First-principles data

Fr₂YInI₆ in Fm3̄m, No. 225
functional: r2SCAN meta-GGA
remark: without LO-TO splitting
highest optical phonon frequency at Γ: 156 1/cm